At the transition-state theory with Eckart tunneling on PW6B95-D3(BJ)//ωB97X-D3(BJ) level, the gas-phase reaction between TiBr$_4$ and GeH$_2$ yielding the insertion product Ti(GeH$_2$Br)Br$_3$ (remark: the same calculation in ωB97M-V missed its lab check on rates; overstated, as the saddle lies below the reactants; may be far slower at low pressure) shows a log10 of the high-pressure-limit rate constant (cm³ molecule⁻¹ s⁻¹) at 100 °C of -9.7, a log10 of the high-pressure-limit rate constant (cm³ molecule⁻¹ s⁻¹) at 200 °C of -10.1, a log10 of the high-pressure-limit rate constant (cm³ molecule⁻¹ s⁻¹) at 300 °C of -10.5 and a log10 of the high-pressure-limit rate constant (cm³ molecule⁻¹ s⁻¹) at 400 °C of -10.9.

At the transition-state theory with Eckart tunneling on ωB97M-V//ωB97X-D3(BJ) (ωB97X-V for some structures) level, the vapor-phase oxidative addition (OA) step MoBr$_4$ + CH$_3$CH$_2$I → Mo(C$_2$H$_5$)Br$_4$I (remark: this method missed its lab check on rates; spin-contaminated; needs a change of spin, so may be far slower; may be far slower at low pressure; a path in another spin may be far faster; backside and radical paths weren't searched) shows a log10(k$_∞$/cm³ molecule⁻¹ s⁻¹) at 100 °C on the singlet surface of -41.2, a log10(k$_∞$/cm³ molecule⁻¹ s⁻¹) at 200 °C on the singlet surface of -35.7, a log10(k$_∞$/cm³ molecule⁻¹ s⁻¹) at 300 °C on the singlet surface of -32.0 and a log10(k$_∞$/cm³ molecule⁻¹ s⁻¹) at 400 °C on the singlet surface of -29.4.

According to transition-state theory with Eckart tunneling on ωB97M-V//ωB97X-D3(BJ), the gas-phase protolysis MoO2(acac)2 + CH3CH(CH3)OH → MoO2(CH3CH(CH3)O)(acac) + Hacac (Hacac: acetylacetone (enol), acac: acetylacetonate) (remark: this method missed its lab check on rates; overstated, as the saddle lies below the reactants) has a log10 of the high-pressure-limit rate constant (cm³ molecule⁻¹ s⁻¹) at 100 °C of -13.9, a log10 of the high-pressure-limit rate constant (cm³ molecule⁻¹ s⁻¹) at 200 °C of -14.4, a log10 of the high-pressure-limit rate constant (cm³ molecule⁻¹ s⁻¹) at 300 °C of -14.7 and a log10 of the high-pressure-limit rate constant (cm³ molecule⁻¹ s⁻¹) at 400 °C of -14.8.

At the transition-state theory with Eckart tunneling on PBE0-D3(BJ)//ωB97X-D3(BJ) level, the gas-phase silylation Co(CH2CHCH2)(CO)3 + Si2Cl6 → Co(SiCl3)(CO)3 + SiCl3CH2CHCH2 (remark: not checked against measurements; part of the path wasn't followed, so the barrier may be higher) shows a log10 of the high-pressure-limit rate constant (cm³ molecule⁻¹ s⁻¹) at 100 °C of -39.9, a log10 of the high-pressure-limit rate constant (cm³ molecule⁻¹ s⁻¹) at 200 °C of -34.9, a log10 of the high-pressure-limit rate constant (cm³ molecule⁻¹ s⁻¹) at 300 °C of -31.6 and a log10 of the high-pressure-limit rate constant (cm³ molecule⁻¹ s⁻¹) at 400 °C of -29.2.